DFT results

Mg3ZnIn [C2/m, #12], Va(Mg)^{0} defect (next to 3 In, 7 Mg and 3 Zn), 30-atom simulation cell, with respect to the elemental phases / r2SCAN+SOC (remark: doubtful: it includes the strain energy of another functional's geometry) / E_form: 0.70 eV
CaAg6Al6 [C2/m, #12], Va(Ag)^{0} defect (site 2 of 3), 26-atom simulation cell, with respect to the elemental phases / r2SCAN meta-GGA / E_form: 0.91 eV
Nb5TiC6 [C2/m, #12], Va(Nb)^{0} defect (site 3 of 3), 36-atom simulation cell, with respect to the elemental phases / r2SCAN meta-GGA (remark: doubtful) / E_form: 5.01 eV
FeCo5Ni12 [Cmmm], neutral Co vacancy (site 3 of 3), 36-atom cell, from the pure elements / MACE-MPA-0 (machine-learned potential) / E_form: 1.54 eV